a-InGaZnO4 obtained at a quenching rate of 270 K ps⁻¹, Ga atom (bonded to 4 O at 1.80 to 1.89 Å) (the lower in coupling of 2 such), defect-free, quenched sample 2
functional: LAK on r²SCAN geometries
remark: such values missed their lab check; a learned potential made the glass
⁷¹Ga quadrupole coupling C_Q (eQV_zz/h): 15.9 MHz